* Th6Mn23-type Fe23Y6: r2SCAN meta-GGA shear modulus G 66 GPa, Young's modulus 167 GPa
* V3Si2O8 (space group #64): HSE06 hybrid DFT maximum atomic magnetic moment μ_max 2.04 μ_B, magnetization 0.00 T, energetic preference for ferromagnetism over the lowest-lying alternative ordering -107 meV per magnetic atom
* Ta3In (space group Fm-3m), (110) surface: r2SCAN meta-GGA γ_surf 1.95 J/m2
* beta-VTl3O4 (space group #44), (110) surface plane: r2SCAN meta-GGA γ_surf 0.26 J/m2
* Te6O11Cl2 (space group Cmcm): r2SCAN+rVV10 calculated energy gap 3.49 eV
* Pd13Ni2 (space group #2): r2SCAN meta-GGA bulk modulus 181 GPa
* AlSrSiN3 (space group #9): r2SCAN+rVV10, with faces that a learned potential relaxed and DFT didn't 5 nm particle formation energy from slabs optimized with a machine learning potential rather than DFT -1.329 eV/atom
* AlCu2BSe4 (space group #82): an optimally tuned hybrid (PBE-based) optimally tuned short-range exact-exchange fraction 25.9 %, spread Ω of the Wannier function used in the optimal tuning 4.27 Å²
* Al8Zn16Cu7LiS32 (space group #121): B3LYP mass density 3.53 g/cm3, formation energy with respect to competing phases 1 meV/atom
* Sn2MnTe4 (space group #166): r2SCAN+rVV10 maximum atomic magnetic moment μ_max 4.20 μ_B, magnetization 0.00 T, magnitude of the spin polarisation of the Fermi-level density of states 0.00 %, energetic preference for ferromagnetism over the lowest-lying alternative ordering -20 meV per magnetic atom
* Ti(CO3)2 (space group R-3), (0001) surface: r2SCAN+rVV10 VBM depth below vacuum 8.00 eV
* Al7Cu16Er6 (space group #225): r2SCAN meta-GGA (remark: 4f moments left out) magnetic moment 0.00 Bohr magnetons per atom
* Cu2BaO2 (space group #141): HSE06 hybrid DFT calculated energy gap 2.58 eV
* Tl2Te3 (space group C2/c): r2SCAN+rVV10 bulk modulus 26 GPa
* Cu23MgO24 (space group P-1): r2SCAN+U mass density 6.23 g/cm3, formation energy with respect to competing phases 18 meV/atom
* CdCa2TeO6 (space group #14): r2SCAN+rVV10 E_f -2.25 eV/atom
* In7Sc24YS48 (space group #146): r2SCANh calculated Eg (with SOC) 2.36 eV, mass density 3.39 g/cm3, formation energy with respect to competing phases 46 meV/atom
* spinel Cu2GeO4 (space group #141): r2SCAN meta-GGA E_f -1.18 eV/atom
* Tl4P2O7 (space group P-3m1): r2SCAN meta-GGA V/N 16.7 Å³ per atom
* FeNi4 (space group Cmmm), (001) surface: r2SCAN meta-GGA γ_surf 2.61 J/m2
* K2HgO2 (space group I4/mmm), (110) surface: band alignment in G0W0 (on r2SCAN's bands) G₀W₀ ionisation potential (IP) 5.68 eV, electron affinity χ of the lowest-energy surface from G_0W_0 1.42 eV
* Zn2TeSe (space group P3m1): r2SCAN+rVV10 V/N 25.3 Å³ per atom
* MgCu2SiSe4 (space group #121): r2SCAN meta-GGA bulk modulus 67 GPa
* Nb2ZrC2 (space group #71), (103) surface plane: r2SCAN meta-GGA ΔE_H* (r2SCAN) -1.06 eV, DFT-r2SCAN OH adsorption energy -2.072 eV, E_ads(H) − E_ads(OH) (r²SCAN) 1.02 eV
* YFe2B2 (space group I4/mmm): r2SCAN meta-GGA calculated energy gap 0.00 eV
* Ir2La4I (space group #166): r2SCAN+rVV10 V/N 32.8 Å³ per atom
* Pd3Ca2Li (space group #166): r2SCAN meta-GGA V/N 18.6 Å³ per atom
* Ru5Si3 (space group #55), neutral vacancy on the ruthenium sublattice: r2SCAN meta-GGA formation energy of a vacancy of the most electropositive element 1.28 eV, total magnetic moment change ΔM upon vacancy formation 0.00 μ_B
* CuHfSi2 (space group #129), start: r²SCAN: G0W0@r2SCAN Z(EF) from r2SCAN-based G0W0 0.73, G0W0/r2SCAN relative band narrowing at EF 3 %, occupied bandwidth from G₀W₀ on top of r²SCAN 12.09 eV
* SnZnAg2SeS3 (space group #8): r2SCAN+rVV10 mass density 5.12 g/cm3, formation energy with respect to competing phases 39 meV/atom, cohesive energy of the solid 3.37 eV/atom
* MoZnN2 (space group #186), (10-10) surface plane: the study of a molecule's splitting in DFT (r2SCAN, on a path from the gas that only a learned potential relaxed) (remark: on (10−10)) kinetic barrier to dissociative adsorption of H2 gas with the r2SCAN meta-GGA 0 eV
* CoTbSi2 (space group #63), (110) surface plane: r2SCAN meta-GGA r2SCAN molecular adsorption energy of NH3 -1.05 eV